Calculated properties

| compound | symmetry | system | functional | remark | average electron effective mass [m0] |
|---|---|---|---|---|---|
| TiSiC2 | P-4m2 | -2% biaxial strain in the (110) plane | GGA-PBE | - | 0.51 |
| tetragonal GaNaTe₂ | I-42d, No. 122 | - | DFT-LDA | - | 0.18 |
| monoclinic zirconia | - | at 6 GPa | TASK | doubtful | 1.51 |
| ZrSiC2 | P3m1 | - | TASK | doubtful | 0.26 |
| SnSiO4 | I41md | - | r2SCAN meta-GGA | - | 0.30 |
| cubic Fe$_{4}$Nb$_{4}$SbAs$_{3}$ | P$\bar{4}$3m, no. 215 | - | GGA-PBEsol | - | 0.29 |
| nitratine (sodium nitrate) | R$\bar{3}$c, no. 167 | at 2.5 GPa | DFT-LDA | - | 2.62 |
| w-BN | P63mc | - | mBJ | - | 0.44 |
| cubic ordered K$_{0.5}$Na$_{1.5}$O | Pn$\bar{3}$m, no. 224 | - | SCAN | - | 0.37 |
| rock-salt CaSe | Fm-3m | -2% biaxial strain in the (001) plane | GGA-PBEsol | doubtful | 0.36 |
| rocksalt magnesium oxide | - | -1.2% biaxial strain in the (111) plane | GGA-PBE | - | 0.33 |
| ScInAlN3 | P3m1 | - | GGA-PBEsol | - | 0.52 |